Ga₂AlBAs₄ [R3m, #160], (112̄0)-oriented surface, 7.7 Å thick film; DFT (LDA) (remark: doubtful: it includes the strain energy of another functional's geometry); surface formation energy 0.71 J m⁻²
ordered AlP₀.₅As₀.₅ [C2/m, #12], Ge atom occupying a P lattice site (Ge_P), sublattice concentration 1/12; DFT (r2SCAN); DOS near EF (about ±0.4 eV) 0.212 states/eV per atom
Sr₄MgIn₃ [R3̄m, #166]; hybrid DFT (HSE06); theoretical E_gap 0.00 eV
Ti5In2N3 [R-3m], Pb substituting for In, 1 in 8; r2SCAN-L (remark: doubtful: it includes the strain energy of another functional's geometry); substitutional energy 0.82 eV
Mn₂Fe₂Co₃ [I4/mmm, #139]; DFT-PBEsol; magnetic moment 1.71 Bohr magnetons per atom
Zr10AlSn5 [C2], middle pair; SevenNet-l3i5 (machine-learned potential); pair binding energy (negative = bound) 0.061 eV
Na4SnSe4 [P-421c], (001) surface, 3.6 Å film; DFT (r2SCAN); electron affinity 3.49 eV
ThFe₂Ge₂ [I4/mmm, #139], (101)-oriented surface, 11.3 Å thick film; hybrid DFT (HSE06) (remark: doubtful: it includes the strain energy of another functional's geometry); surface formation energy -0.67 J m⁻²